compound & symmetry & theory & ΔH_f [eV per atom] \\
\hline
Cs2Al2Se3S & Pm & LDA & -1.22 \\